DFT results

- originally bare (010) face of alpha-MoO3 after uptake of 10.8 HCl molecules per square nanometer, 1.29 nm² cell: r2SCAN+rVV10 (remark: a rebuilt layer, which a real surface needn't reach; from a provisional projection; the slab may be too thin) mean Cl-Mo ICOHP for added Cl bonded to 1 Mo -4.76 eV, mean ICOBI per Cl–Mo bond, added Cl with 1 Mo neighbors 0.90